According to PBEsol on HSE06 geometries, C on B's site next to Mg on B's site in BN (space group F-43m) (charge +1, spin 1/2, about Cs symmetry, nucleus: N with 4 B at 1.56 to 1.57 Å, 2.33 Å from the atom with the most spin, mean of 2 alike) has an isotropic part of the nitrogen-14 hyperfine tensor of 2.76 MHz, a dipolar hyperfine coupling T of ¹⁴N (A∥ = A_iso + 2T) of 3.25 MHz, an e²Qq/h (¹⁴N) of 0.35 MHz and an integrated spin magnetization in the atom's Voronoi volume of 0.051 electrons.

According to HSE06, a Mn-on-Al substitution (Mn_{Al}) in w-aluminum nitride (charge -1, spin 5/2, about C3v symmetry, nucleus: N with 4 Al at 1.89 to 1.90 Å, 3.09 Å from the atom with the most spin) has an isotropic part of the nitrogen-14 hyperfine tensor of 0.90 MHz, a dipolar hyperfine coupling T of ¹⁴N (A∥ = A_iso + 2T) of 0.29 MHz, an e²Qq/h (¹⁴N) of -0.02 MHz, an integrated spin magnetization in the atom's Voronoi volume of 0.015 electrons, an integrated s spin density inside the atomic PAW sphere of 0.002 electrons and a local p-channel spin population (PAW-sphere projection) of 0.008 electrons.

According to HSE06, Sc on Ga's site next to a vacancy of Ga in wurtzite GaN (space group P63mc) (charge -2, spin 1/2, about C1 symmetry, nucleus: N with 4 Ga at 1.95 to 1.96 Å, 2.97 Å from the atom with the most spin, the lower in isotropic coupling's size of 2 such) has an isotropic part of the nitrogen-14 hyperfine tensor of 4.76 MHz, a dipolar hyperfine coupling T of ¹⁴N (A∥ = A_iso + 2T) of 2.09 MHz, an e²Qq/h (¹⁴N) of 0.05 MHz, an integrated spin magnetization in the atom's Voronoi volume of 0.036 electrons, an integrated s spin density inside the atomic PAW sphere of 0.002 electrons and a local p-channel spin population (PAW-sphere projection) of 0.026 electrons.